DFT results

Compound & Symmetry & Functional & Enthalpy of formation [eV atom⁻¹] \\
\hline
tetragonal Na2BeSiO4 & I-4 & r2SCAN & -2.67 \\